Computed values

crystal & method & remark & single-path rate of place exchange between adatom and surface atom at 25 °C [s⁻¹] & single-path rate of place exchange between adatom and surface atom at 100 °C [s⁻¹] & single-path rate of place exchange between adatom and surface atom at 250 °C [s⁻¹] & single-path rate of place exchange between adatom and surface atom at 400 °C [s⁻¹] \\
\hline
a single Au adatom on Al(111) under 3% of biaxial tension & transition-state theory on PBEsol with r²SCAN+rVV10's prefactor & not checked against measurements; the prefactor is assumed, and may be tenfold off & 3.9e+06 & 5.2e+07 & 1e+09 & 5.1e+09 \\